| formula | space group | theory | bulk modulus [GPa] |
|---|---|---|---|
| TiTaNbC3 | P-3m1 | hybrid DFT (HSE06) | 317 |